Simulation summary

With PBEsol on rescaled r2SCAN geometries, we obtain for vacancy-trapped carbon in Ag (Fm-3m, No. 225) (C neighboring 6 Ag, incl. vacancy formation, μ_C from CH$_{4}$ with H$_{2}$ as product) (remark: not checked against measurements; a site further from the vacancy may bind it more) a solution energy (without zero-point energy) of 6.03 eV and a solution energy (with zero-point energy from r2SCAN) of 5.45 eV.

With rev-vdW-DF2, we obtain for the band of the antisymmetric Si-N stretch of N bonded to two C and Si (mixed with the symmetric N-C stretch of CH3 bonded to N; one mode per cell) at the reacting site after the step N-H* + SiMe2(NMe2)2 → N-SiMe(NMe2)2* + CH4 on NH$_{2}$/NH-terminated β-Si$_{3}$N$_{4}$(0001) (6.0 NH$_{2}$ nm⁻², 6.0 NH nm⁻²) (1.5 nm² supercell) (remark: not checked against measurements; the product may have lower forms) an infrared intensity (per cell, field normal to the surface) of 0.4 km/mol.

Calculations on CH$_{3}$CH$_{2}$OH adsorbed on the Mo(110) surface with 2.3 preadsorbed acetylacetonate ligands per nm² (1.75 nm² cell, acac: acetylacetonate) with r2SCAN+rVV10//rev-vdW-DF2 (remark: the same calculation in rev-vdW-DF2 missed its lab check on clean surfaces; the layer has a lower arrangement that the search missed) yield an adsorption energy (negative if bound) of -1.15 eV.

Calculations on a Ga atom (bonded to 5 O; 2.36 Å from the defect) at interstitial H (charge -1; as a hydroxyl; nearest metals Ga at 2.4 Å, Ga at 2.6 Å, In at 2.6 Å, Ga at 2.7 Å and In at 3.0 Å) in amorphous In-Ga oxide (In:Ga = 1:2) with r2SCAN meta-GGA (remark: such values missed their lab check; a learned potential made the glass; metals trap two of the electrons, and in HSE06 such forms are almost never as stable as charge +1) yield a quadrupole coupling C_Q of ⁷¹Ga of 10.8 MHz and a field-gradient asymmetry η of 0.77.